Simulation summary

orthorhombic-I HfO2 in Pbca, N on O's site, site 8c at 0.13 0.71 0.37 / r²SCAN with HSE06 band edges / (+3/+2) charge transition level above the VBM: 1.32 eV / (+3/+2) charge transition level below the CBM: 4.65 eV / (0/-1) charge transition level above the VBM: 2.40 eV / (0/-1) charge transition level below the CBM: 3.57 eV
LaBiSn2O7 in Fd-3m, randomly mixed alloy / DFT (r2SCAN) (remark: The cell didn't keep the structure that is given, since the atoms of one kind of site moved 0.26 Å together, so its values are those of a distorted form) / atomic volume: 14 A^3/atom
Ag3 P1 S4 in Pmn21, self-trapped hole (STH) / DFT (r2SCAN) (remark: no self-trapped carrier was found) / self-trapping energy: 0.00 eV
ordered Sr0.75Ca0.25HfO3 in Pm, Nb dopant on a Hf site (NbHf), 2c lattice site at (0.49, 0.25, 0.97) in reduced coordinates / hybrid DFT (HSE06) / (+1/0) charge transition level above the VBM: 4.26 eV / (+1/0) charge transition level below the CBM: 1.64 eV / (0/-1) charge transition level above the VBM: 4.81 eV / (0/-1) charge transition level below the CBM: 1.10 eV / (-1/-2) charge transition level above the VBM: 5.52 eV / (-1/-2) charge transition level below the CBM: 0.39 eV